r²SCAN gives ordered Ga0.8Al0.2P (space group Imm2, no. 44) a lowest ω_opt(Γ) (< 0 if imaginary) of 86.13 cm^-1, a Tr(κL)/3 at 300 K of 49.75 W m⁻¹ K⁻¹ and a κl,avg (300 K, no isotope scattering) of 51.27 W m⁻¹ K⁻¹. MACE-MPA-0 (machine-learned potential) gives HgSn4S5 (space group R-3m, no. 166) (lattice parameters set to PbSn4S5 values) a lowest ω_opt(Γ) (< 0 if imaginary) of -32.15 cm^-1. r²SCAN gives NiCo2In3 (space group P4/mmm, no. 123) (remark: doubtful) a lowest ω_opt(Γ) (< 0 if imaginary) of 88.00 cm^-1. r²SCAN gives Au3CuCl4 (space group I-42m) a lowest ω_opt(Γ) (< 0 if imaginary) of -77.34 cm^-1. PET-MAD-S 1.6+D3(BJ) (machine-learned potential) gives Bi4Se4Br3Cl (space group Cm) a lowest ω_opt(Γ) (< 0 if imaginary) of 19.95 cm^-1. r²SCAN predicts that CdY2Ag (space group P4/mmm) (+1.2% biaxial strain in the (001) plane) has a lowest ω_opt(Γ) (< 0 if imaginary) of 74.33 cm^-1. r²SCAN predicts that ZnHg3Te4 (space group R3m) (on the lattice of ZnCd3Te4) has a lowest ω_opt(Γ) (< 0 if imaginary) of 17.37 cm^-1. PET-OMAD-S (machine-learned potential) predicts that LiSc2In (space group Cmcm, no. 63) has a lowest ω_opt(Γ) (< 0 if imaginary) of 45.46 cm^-1. r²SCAN predicts that La2AsTe (space group R-3m, no. 166) ((11-20)-plane biaxial strain: -1%) has a lowest ω_opt(Γ) (< 0 if imaginary) of 98.33 cm^-1. rVV10 predicts that ordered Zr0.5Ti0.5S3 (space group Pm, no. 6) has a lowest ω_opt(Γ) (< 0 if imaginary) of 41.67 cm^-1. LDA gives KPdO6Br (space group P312, no. 149) a lowest ω_opt(Γ) (< 0 if imaginary) of 117.8 cm^-1, a relative permittivity εr (electronic contribution, averaged over directions) of 5.135 and a n_avg (long-wavelength limit, mean over directions) of 2.266. r²SCAN gives Cs2K2Cd2Te3Se (space group C2) a lowest ω_opt(Γ) (< 0 if imaginary) of -25.58 cm^-1. GGA-PBEsol gives LaNi2Ge (space group R-3m, no. 166) a lowest ω_opt(Γ) (< 0 if imaginary) of 86.92 cm^-1, a ρph(300 K) in the ab plane of 16.01 μΩ cm, a phonon-limited resistivity along the c axis at 300 K of 56.21 μΩ cm, an EPC constant λ of 0.407 and an electron mean free path (EMFP) at 300 K of 5.690 nm. HSE predicts that MgLa2VO6 (space group R-3, no. 148) has a lowest ω_opt(Γ) (< 0 if imaginary) of -78.69 cm^-1. HISS predicts that B2 NiMn (+4.5% strain along [111], no Poisson relaxation) has a lowest ω_opt(Γ) (< 0 if imaginary) of 214.9 cm^-1. HSE gives niggliite (PtSn) ((11-20)-plane biaxial strain: -0.8%) a lowest ω_opt(Γ) (< 0 if imaginary) of 76.98 cm^-1.